{"compound": "substitutional Al on the Ru sublattice at the Σ7 (321)/[-111] STGB in CsCl-type RuAl", "system": "substituting on the most open Ru site, one antisite atom per 1.00 nm²", "method": "r2SCAN", "remark": "not checked against measurements", "segregation energy relative to a substitutional site in bulk RuAl (negative = favorable segregation) [eV]": 0.10}